Formula & Space group & System & Functional & Remark & ΔE$_f$ [eV] \\
\hline
BN & P$\bar{6}$m2 & neutral N-site vacancy (site 2 of 2), 36-atom supercell, B-rich conditions & SevenNet-l3i5 (machine-learned potential) & doubtful: it includes the strain energy of another functional's geometry & 4.1 \\
SrAg$_2$Si$_2$ & I4/mmm & neutral Ag on the Si site, 25 atoms per supercell, pure elements as reference & r2SCAN+SOC & doubtful: it includes the strain energy of another functional's geometry & 0.7 \\
TlI & I4/mmm & neutral Tl interstitial, +1% biaxial (001) strain, 32-atom supercell, I-rich conditions & PBE & doubtful & 2.9 \\
rutile-type CaBr$_2$ & P4$_2$/mnm & neutral Cu interstitial, 24-atom supercell, Br-rich conditions & PBEsol & - & 3.2 \\
ordered Sc$_{0.75}$Al$_{0.25}$N & R$\bar{3}$m & neutral Sc on the Al site, 32 atoms per supercell, pure elements as reference & PET-OMat-S (machine-learned potential) & - & -1.3 \\
ordered Ga$_{0.75}$Al$_{0.25}$As$_{0.5}$Sb$_{0.5}$ & Pmm2 & neutral As-site vacancy (next to 2 Al and 2 Ga), 32 atoms per supercell, pure elements as reference & PBEsol+D3 & doubtful: it includes the strain energy of another functional's geometry & 3.4 \\
ordered Ge$_{0.25}$Si$_{0.75}$ & R3m & neutral Ge interstitial, Si-rich limit, 52-atom supercell under +1% (0001) biaxial strain ({111} of the parent cubic lattice) & PW91 & doubtful: it includes the strain energy of another functional's geometry & 3.7 \\
ZrSnS2Se2 & P3m1 & neutral Zr-on-Sn antisite, 24-atom cell, from the pure elements & r2SCAN+rVV10 & doubtful: it includes the strain energy of another functional's geometry & -3.1 \\
HfTiNbN3 & Imm2 & neutral Hf vacancy, 30-atom cell, from the pure elements & PET-OMat-S (machine-learned potential) & - & 2.3 \\
ordered Al$_{0.75}$Ga$_{0.25}$N & Pm$\bar{3}$m & neutral Ga-site vacancy, 32 atoms per supercell, pure elements as reference & LDA & doubtful: it includes the strain energy of another functional's geometry & 4.9 \\
TiNbH$_4$ & R$\bar{3}$m & neutral Ti-site vacancy, 24 atoms per supercell, pure elements as reference & SevenNet-0 (machine-learned potential) & - & 2.1 \\
Al$_7$P$_6$As & Cm & neutral Al-site vacancy (site 3 of 7), 42 atoms per supercell, pure elements as reference & r2SCAN+rVV10 & doubtful: it includes the strain energy of another functional's geometry & 5.7 \\
YSc$_2$AlN$_4$ & P2/m & neutral Sc-site vacancy (site 2 of 2), 32 atoms per supercell, pure elements as reference & SevenNet-l3i5+D3(BJ) (machine-learned potential) & doubtful: the cell's symmetry or starting geometry may have kept it from a lower structure & 6.5 \\
SrCd$_2$PSb & P3m1 & neutral Sr-site vacancy, 30 atoms per supercell, pure elements as reference & PET-OMat-S (machine-learned potential) & - & 3.4 \\
CoNiSi$_4$ & P4/mmm & neutral Co-site vacancy, (001) biaxial strain ε = -1%, 24-atom cell, relative to the pure elements & SevenNet-0 (machine-learned potential) & - & 2.3 \\
H2Al2SO3 & - & neutral S vacancy in a sheet, 32-atom cell, from the pure elements & vdW-DF-C09 & doubtful: it includes the strain energy of another functional's geometry & 0.6 \\
GeSi$_{11}$ & P3m1 & neutral Si-site vacancy (site 1 of 11), 48-atom supercell, Si-rich conditions & revTPSS & doubtful: it includes the strain energy of another functional's geometry & 2.7 \\
ordered Sn$_{0.25}$Si$_{0.25}$Ge$_{0.5}$ & Pm & neutral Sn-site vacancy (site 1 of 3), 24 atoms per supercell, pure elements as reference & MACE-MPA-0 (machine-learned potential) & - & 1.4 \\
LaYNb$_2$O$_8$ & C2 & neutral Cu interstitial, 24 atoms per supercell, pure elements as reference & PBEsol & doubtful: it includes the strain energy of another functional's geometry & 3.6 \\
ordered Hf$_{0.5}$Ti$_{0.5}$O$_2$ & P$\bar{4}$2$_1$m & neutral F interstitial, 24 atoms per supercell, pure elements as reference & SevenNet-0 (machine-learned potential) & - & -0.1 \\
Ca$_2$CuAl$_7$ & P4mm & neutral Ca-site vacancy (next to 16 Al), 40 atoms per supercell, pure elements as reference & PBEsol & - & 2.8 \\
defect chalcopyrite CdAl$_2$Se$_4$ & I$\bar{4}$ & neutral Cd interstitial, 35 atoms per supercell, pure elements as reference & PET-OMat-S (machine-learned potential) & - & 1.8 \\
NaLiO & P63/mmc & neutral Li vacancy, 24-atom cell, from the pure elements & PBE+D3(BJ) & doubtful: it includes the strain energy of another functional's geometry & 3.3 \\
WMoN2 & P3m1 & neutral W vacancy, 36-atom cell, from the pure elements & PET-OMat-S (machine-learned potential) & - & 2.0 \\
ThSc$_3$As$_4$ & Pm$\bar{3}$m & neutral Sc-site vacancy, 32 atoms per supercell, pure elements as reference & r2SCAN+rVV10 & - & 4.2 \\
hexagonal Ag$_2$O & - & neutral Ag-site vacancy, 27-atom supercell, O-rich conditions & r2SCAN & - & 1.5 \\
LiMg$_6$GaO$_8$ & P4/mmm & neutral Ga on the Mg site (site 3 of 3), 32 atoms per supercell, pure elements as reference & SevenNet-l3i5+D3(BJ) (machine-learned potential) & - & 3.8 \\
pyrite-type GeO$_2$ & - & neutral Ge-site vacancy, 24-atom supercell, O-rich conditions & PBE & - & 5.0 \\
ordered W$_{0.125}$Mo$_{0.875}$N & Pmm2 & neutral Mo-site vacancy (site 1 of 5), 32 atoms per supercell, pure elements as reference & PET-OMat-S (machine-learned potential) & - & 0.6 \\
ordered W$_{0.5}$Mo$_{0.5}$SeTe & P$\bar{6}$m2 & neutral Se on the W site, 24 atoms per supercell, pure elements as reference & rev-vdW-DF2 & - & 3.8 \\
Ac3In & P63/mmc & neutral In vacancy, 24-atom cell, Ac-rich & SevenNet-l3i5 (machine-learned potential) & - & 0.7 \\
HfZrO4 & Pc & neutral O vacancy (site 4 of 4), 24-atom cell, from the pure elements & SevenNet-l3i5+D3(BJ) (machine-learned potential) & - & 6.8 \\